| Formula | Space group | Functional | Average volume per atom [Å³/atom] |
|---|---|---|---|
| SnTeS4 | C2/m | r²SCAN+D3(BJ) | 23.8 |